## TiBH (R-3m, #166), species: H2
DFT (r2SCAN) results
H2 release energy: 1.38 eV per molecule
relative mass loss Δm/m_0 for the first H2 release step: 0.84 %